Sc₂Pt₂BiSb in P4̄m2 was studied in PBEsol, where its GH equals 52.42 GPa, its VRH Young's modulus equals 136.9 GPa, its frequency of the highest optical mode at Γ in the computed cell equals 248.2 cm^-1, its mixing energy relative to ScPtSb and ScPtBi in the F4̄3m structure equals 1.859 meV/atom, its Poisson's ratio from the Hill-averaged bulk and shear moduli equals 0.306 and its polycrystalline longitudinal sound velocity equals 4.253 km/s. Within MACE-MPA-0 (machine-learned potential), HgCuSTe in R3m is found to have a GH of 10.17 GPa, a VRH Young's modulus of 28.28 GPa, a C11 of 52.62 GPa, a C12 of 31.85 GPa, a C13 of 35.18 GPa and a C33 of 90.89 GPa.